First-principles data

optB86b-vdW predicts that a bilayer of α-In2Se3-type In2Te3 (fourfold side down) midway between AbBcA BcCaB and AbBcA CaAbC stacking (registry given bottom first, anions in caps) (remark: not checked against measurements; rough, as the gap is nearly or fully closed; a layer's own planes slip at some shifts, so it may keep its form only by symmetry; a layer's own planes begin to slip between the stable stackings; sensitive to the choice of valence shells) has an energy relative to AbBcA BcCaB stacking of 40.68 meV per unit cell. optB86b-vdW gives a bilayer of α-In2Se3-type Ga2Te3 (fourfold side down) in AbBcA AbBcA stacking (sites lettered from the bottom, anions in capitals) (remark: not checked against measurements; rough, as the gap is nearly or fully closed; a layer's own planes slip at some shifts, so it may keep its form only by symmetry; sensitive to the choice of valence shells) an energy relative to AbBcA BcCaB stacking of 123.58 meV per unit cell and an interlayer spacing between the facing atomic planes of 4.117 Å.